First-principles data

harmonic transition-state theory on optB88-vdW//rev-vdW-DF2 gives the breakup of surface-bound Mo(C6H6) into surface-bound Mo and C6H6 fragments on (110)-oriented molybdenum predosed with oxygen to a surface density of 10.7 atoms/nm² (A = 1.12 nm²) (remark: the same calculation in rev-vdW-DF2 missed its lab check on clean surfaces' barriers; the layer has a lower arrangement that the search missed; only an estimate, as no saddle converged) a log10 k_fwd (s⁻¹) at 200 °C of -8.2, a log10 k_fwd (s⁻¹) at 300 °C of -4.4 and a log10 k_fwd (s⁻¹) at 400 °C of -1.8.

harmonic transition-state theory on rev-vdW-DF2 predicts that CH3N(CH)CH* → CH3NCH* + CH* on Ni(111) (remark: this method missed its lab check on barriers) has a log10 k_fwd (s⁻¹) at 200 °C of 6.4, a log10 k_fwd (s⁻¹) at 300 °C of 7.5, a log10 k_fwd (s⁻¹) at 400 °C of 8.3 and a log10 of the backward rate constant in site⁻¹ s⁻¹ at 300 °C and unit coverages of 2.9.

harmonic transition-state theory on optB88-vdW//rev-vdW-DF2 predicts that CHCCHC* + O* -> CCHCC* + OH* on Ir (211) (remark: the same calculation in rev-vdW-DF2 missed its lab check on barriers) has a log10 of the forward rate constant in s⁻¹ at 200 °C, per site at unit coverages of -3.5, a log10 of the forward rate constant in s⁻¹ at 300 °C, per site at unit coverages of -0.6, a log10 of the forward rate constant in s⁻¹ at 400 °C, per site at unit coverages of 1.5 and a log10 of the backward rate constant in site⁻¹ s⁻¹ at 300 °C and unit coverages of 3.0.

harmonic transition-state theory on optB88-vdW//rev-vdW-DF2 predicts that the splitting of adsorbed SiIN(CH3)2 into adsorbed SiN(CH3)2 and one iodine adatom on the silicon-terminated (210) face of TiSi (axis lengths b < c < a) (remark: the same calculation in rev-vdW-DF2 missed its lab check on barriers) has a log10 k_fwd (s⁻¹) at 200 °C of 12.5, a log10 k_fwd (s⁻¹) at 300 °C of 12.5, a log10 k_fwd (s⁻¹) at 400 °C of 12.5 and a log10 of the backward rate constant in site⁻¹ s⁻¹ at 300 °C and unit coverages of 12.7.